Simulation summary

crystal	symmetry	system	functional	remark	result	experimental value
ZrS2 (zirconium disulphide)	P63mc	-	r2SCAN+rVV10	-	D_calc 3.721 g cm⁻³; mean nearest-neighbour distance 2.566 angstrom; length of lattice vector a 3.677 angstrom; c-axis length 11.84 angstrom; mean distance d_avg of the 6 nearest atoms from the Zr site 2.566 angstrom	ZrS2 (P-3m1): density = 3.81 g/cm³
Zr2FeIn3	P63/mmc	-	PBEsol	not the ground state	D_calc 8.260 g cm⁻³; mean nearest-neighbour distance 2.834 angstrom; length of lattice vector a 5.617 angstrom; c-axis length 8.575 angstrom; mean distance d_avg of the 12 nearest atoms from the In site 2.985 angstrom	-
In2NbVO8	P2	-	PBEsol	-	D_calc 6.050 g cm⁻³; mean nearest-neighbour distance 1.893 angstrom; length of lattice vector a 4.792 angstrom; b-axis lattice constant 5.715 angstrom; c-axis length 5.028 angstrom; angle between the a and c axes of the conventional cell 91.59 °	-
Co3Al2	P4/mmm	-	r²SCAN	-	D_calc 6.770 g cm⁻³; mean nearest-neighbour distance 2.437 angstrom; length of lattice vector a 2.818 angstrom; c-axis length 14.26 angstrom; mean distance d_avg of the 8 nearest atoms from the Al site 2.460 angstrom	-
AgTiBi2Te4	P2/m	at 2 GPa	PBEsol	-	D_calc 8.655 g cm⁻³; mean nearest-neighbour distance 2.863 angstrom; mean distance d_avg of the 6 nearest atoms from the Ti site 2.748 angstrom	-
ordered Ta0.5Nb0.5S2	P-6m2	-	r2SCAN+D3(BJ)	-	D_calc 5.698 g cm⁻³; mean nearest-neighbour distance 2.469 angstrom; length of lattice vector a 3.326 angstrom; c-axis length 12.23 angstrom; mean distance d_avg of the 6 nearest atoms from the Nb site 2.469 angstrom	-
Zn4C	Pm-3m	-	PBEsol	-	D_calc 6.523 g cm⁻³; mean nearest-neighbour distance 2.227 angstrom; length of lattice vector a 4.114 angstrom; mean distance d_avg of the 6 nearest atoms from the C site 2.057 angstrom	-
MgZrCoRh	P-42m	-	r²SCAN	-	D_calc 7.477 g cm⁻³; mean nearest-neighbour distance 2.699 angstrom; length of lattice vector a 6.318 angstrom; c-axis length 6.173 angstrom; mean distance d_avg of the 8 nearest atoms from the Co site 2.715 angstrom	-
HgMg2Te3	Imm2	-	PBEsol	-	D_calc 5.178 g cm⁻³; mean nearest-neighbour distance 2.793 angstrom; length of lattice vector a 4.592 angstrom; b-axis lattice constant 13.71 angstrom; c-axis length 6.440 angstrom; mean distance d_avg of the 4 nearest atoms from the Mg site 2.787 angstrom	-
TlPbBr3	R-3c	-	r²SCAN	-	D_calc 5.698 g cm⁻³; mean nearest-neighbour distance 3.056 angstrom; length of lattice vector a 8.270 angstrom; c-axis length 19.23 angstrom; min. NN distance for Pb 3.003 angstrom	-
hollandite TiO2	I4/m	-	r²SCAN	-	D_calc 3.436 g cm⁻³; mean nearest-neighbour distance 1.897 angstrom; length of lattice vector a 10.20 angstrom; c-axis length 2.967 angstrom; mean distance d_avg of the 6 nearest atoms from the Ti site 1.969 angstrom	density = 3.46 g/cm³ (hollandite TiO2(H)), a = 10.18, c = 2.97 Å (TiO2-H (hollandite))
PdNi2SnIn6	Pm	-	r²SCAN	-	D_calc 8.105 g cm⁻³; mean nearest-neighbour distance 2.638 angstrom; length of lattice vector a 6.462 angstrom; b-axis lattice constant 4.000 angstrom; c-axis length 8.260 angstrom; angle between the a and c axes of the conventional cell 98.23 °	-
ordered Hg2Se0.5S0.5	R-3m	-	PBEsol	-	D_calc 11.01 g cm⁻³; mean nearest-neighbour distance 2.774 angstrom; length of lattice vector a 3.933 angstrom; c-axis length 61.69 angstrom; mean first-shell distance at the Hg site 2.867 angstrom	-
SbBiTe3	C2/m	-	r2SCAN+D3(BJ)	-	D_calc 6.935 g cm⁻³; mean nearest-neighbour distance 2.968 angstrom; length of lattice vector a 15.26 angstrom; b-axis lattice constant 4.312 angstrom; c-axis length 10.43 angstrom; angle between the a and c axes of the conventional cell 94.94 °	-
Lu5Sb3S	P63/mcm	-	r²SCAN	-	D_calc 9.960 g cm⁻³; mean nearest-neighbour distance 2.922 angstrom; length of lattice vector a 8.767 angstrom; c-axis length 6.374 angstrom; mean first-shell distance at the Lu site 3.030 angstrom	-
CoIrAl	F-43m	-	r²SCAN	-	D_calc 9.653 g cm⁻³; mean nearest-neighbour distance 2.495 angstrom; length of lattice vector a 5.763 angstrom; mean distance d_avg of the 8 nearest atoms from the Ir site 2.495 angstrom	-
PdAu2Fe4	Cmmm	-	PBEsol	-	D_calc 12.40 g cm⁻³; mean nearest-neighbour distance 2.513 angstrom; length of lattice vector a 2.899 angstrom; b-axis lattice constant 23.53 angstrom; c-axis length 2.841 angstrom; mean distance d_avg of the 14 nearest atoms from the Pd site 2.731 angstrom	-
Ru2Pt2PdMn2Ni	C2/m	-	r²SCAN	doubtful	D_calc 13.01 g cm⁻³; mean nearest-neighbour distance 2.678 angstrom; length of lattice vector a 7.520 angstrom; b-axis lattice constant 7.692 angstrom; c-axis length 5.357 angstrom; angle between the a and c axes of the conventional cell 134.4 °	-
Au2Zn3Ga3	R32	-	PBEsol	-	D_calc 10.57 g cm⁻³; mean nearest-neighbour distance 2.575 angstrom; length of lattice vector a 7.088 angstrom; c-axis length 8.658 angstrom; mean distance d_avg of the 12 nearest atoms from the Au site 2.800 angstrom	-
Nb2CSe2	R-3m	started as R-3m	r2SCAN+D3(BJ)	-	D_calc 6.843 g cm⁻³; mean nearest-neighbour distance 2.391 angstrom; length of lattice vector a 3.321 angstrom; c-axis length 27.11 angstrom; min. NN distance for Nb 2.241 angstrom	-
LuAgOSe	P4/nmm	-	PBEsol	-	D_calc 9.146 g cm⁻³; mean nearest-neighbour distance 2.472 angstrom; length of lattice vector a 3.856 angstrom; c-axis length 9.226 angstrom; mean distance d_avg of the 4 nearest atoms from the Lu site 2.205 angstrom	-
Ir2PtNi	Pmm2	-	r²SCAN	-	D_calc 19.41 g cm⁻³; mean nearest-neighbour distance 2.601 angstrom; length of lattice vector a 2.717 angstrom; b-axis lattice constant 3.753 angstrom; c-axis length 5.354 angstrom; min. NN distance for Pt 2.626 angstrom	-
ZrRhAl	P-62m	-	PBEsol	-	D_calc 7.268 g cm⁻³; mean nearest-neighbour distance 2.636 angstrom; length of lattice vector a 7.084 angstrom; c-axis length 3.487 angstrom; mean distance d_avg of the 9 nearest atoms from the Rh site 2.704 angstrom	-
InGaP2	P3m1	-	r²SCAN	-	D_calc 4.461 g cm⁻³; mean nearest-neighbour distance 2.413 angstrom; length of lattice vector a 4.000 angstrom; c-axis length 6.620 angstrom; mean distance d_avg of the 4 nearest atoms from the P site 2.462 angstrom	-